Computed values

When OsScCaH6 (F-43m) is calculated with DFT (r2SCAN), the mass per unit volume is 5.47 g/cm3, the formation energy ΔE_cp relative to the most competing phases is 80 meV per atom, the atomisation energy per atom is 3.68 eV per atom and the DOS at E_F is 0.39 per eV per atom.